Calculated properties

Crystal & Space group & Case & Theory & Remark & Highest optical phonon frequency at Γ [cm⁻¹] & expt. \\
\hline
In₃Al₂N₄As & R3m & - & DFT (PBEsol) & without LO-TO splitting & 711 & - \\
Ca6Se3O2 & C2/m & -0.5% biaxial strain in the (001) plane & r2SCAN meta-GGA & without LO-TO splitting & 314 & - \\
BaPdAgZn intermetallic & R3m & - & MACE-MPA-0 (machine-learned potential) & without LO-TO splitting & 148 & - \\
NaZnAsO₄ & I-4 & -2% strain applied along the [100] axis & DFT (PBEsol) & without LO-TO splitting & 811 & - \\
MgCdGe2As4 & I-4 & +2% uniaxial strain along [100] & PBE0 & without LO-TO splitting & 293 & - \\
Sc₂AsO₂ & I4/mmm & - & DFT (PBEsol) & without LO-TO splitting & 630 & - \\
InGaSSe & P6₃mc & [1-100]–[0001] shear strain: +1.5% & HSE06+D3 & without LO-TO splitting & 317 & - \\
V3IrPt2 & C2/m & - & DFT (PBEsol) & without LO-TO splitting & 260 & - \\
Cs3NaMoWO8 & P3m1 & -0.5% biaxial strain in the (0001) plane & DFT (PBEsol) & without LO-TO splitting & 926 & - \\
cadmium tin oxide CdSnO₂ & I-42d & constrained to the CdZnO₂ lattice & DFT (PBEsol) & without LO-TO splitting & 500 & - \\
titanium vanadium cobalt antimonide TiVCo₂Sb₂ & P-4m2 & - & PET-OMat-S (machine-learned potential) & without LO-TO splitting & 267 & - \\
chalcopyrite AgAlSe₂ & I-42d & P = 2 GPa & r2SCAN meta-GGA & without LO-TO splitting & 373 & - \\
La₂PdZnAs₂O₂ & P-4m2 & (110)-plane biaxial strain: +2.4% & r2SCAN meta-GGA & without LO-TO splitting & 439 & - \\
BaCaMg intermetallic & I4mm & (110)-plane biaxial strain: -1% & r2SCAN meta-GGA & without LO-TO splitting & 190 & - \\
cadmium hafnium nitride CdHfN₂ & I-42d & constrained to the ZnHfN₂ lattice & r2SCAN meta-GGA & without LO-TO splitting & 860 & - \\
molybdenum oxide MoO₃ & P6₃ & - & DFT (PBEsol) & without LO-TO splitting & 967 & MoO3 (Pnma): highest zone-centre phonon = 1004 cm⁻¹ (298 K, b_u Mo-O1 stretch, infrared spectroscopy) \\